HSE06 run on mercury(II) selenide (100) [Pmn2₁], 7.9 Å slab (remark: doubtful: it includes the strain energy of another functional's geometry) finished: γ_surf = -0.11 J/m^2
PET-OMat-S (machine-learned potential) run on Co₂Ti₃ [P4/mmm] finished: volume = 13.9 Å^3/atom
HSE06 run on Ba₂MgSn₆ (112̄0) [P3̄m1], 10.4 Å slab finished: vacuum work function = 3.94 eV
MS0 run on V₃W₅ [Im3̄m], Ti_W (next to 6 V and 2 W), 1 out of 20 (remark: doubtful: it includes the strain energy of another functional's geometry) finished: substitution energy = 0.41 eV
LDA run on dilithium metasilicate [Cmc2₁], Ge_Si, 1 out of 6 finished: computed widest gap in the density of states around E_F = 4.760 eV, computed gap between the highest occupied and lowest unoccupied levels = 4.760 eV
PBEsol run on CaMg3B16 [Pm] (remark: doubtful: the gap is so narrow that the bands may be inverted) finished: hole eff. mass (directional harmonic avg.) = 0.506 m_0
LDA run on SrBeSbH [P3m1] finished: hole eff. mass (directional harmonic avg.) = 0.998 m_0
PBEsol run on Si₁₁Sn [C222], neutral V_Sn, cell size N_atoms = 48 (remark: doubtful) finished: total spin moment m_s of the cell = 0.219 μB, largest local spin magnetic moment μ_spin = 0.022 μB
r2SCAN run on Hf4TaN4 [I4/m], (001) surface, 6.8 Å film finished: vacuum work function = 3.04 eV
PET-OMat-S (machine-learned potential) run on BeLi₂SiTe₄ [I4̄], B_Be, 1 out of 4 finished: substitution energy = 2.19 eV
HSE06 run on 4H-Ag [P63/mmc], (10-11) surface, 6.6 Å film finished: electronic density of states near the Fermi level (within about 0.2 eV) = 0.272 states/eV per atom
HLE16 run on BeCs₄P₂ (101̄0) [R3̄m], 8.6 Å slab finished: electron affinity χ = 1.47 eV
r2SCAN run on Cu₃Mo₂O₁₂W₂Y [C2/m] finished: volume = 11.0 Å^3/atom
HSE06 run on Al₅AsInN₅ [P3m1], Si_N (site 1 of 5), 1 out of 15 finished: substitution energy = 4.21 eV
rVV10 run on Pd₂S₃ [Pmmn], free-standing 2D crystal, 1-layer finished: E_vac − E_VBM = 5.14 eV
SG4 run on Cl₆NaRb₂Rh (112̄0) [P3̄m1], 10.4 Å slab finished: γ_surf = 0.13 J/m^2